Simulation summary

r²SCAN+U run on CoMnB2O5 (P-1) finished: average volume per atom = 10.1 Å3/atom
r2SCAN meta-GGA run on ScPt2 (C2/m, No. 12) finished: wavelength of the dip in reflectivity = 400 nm, R at the reflectance dip = 47 %